Computed values

RbAgNbBr6 (#163)
functional: r2SCAN+rVV10
occupied Br 4p band centre relative to the VBM: -3.25 eV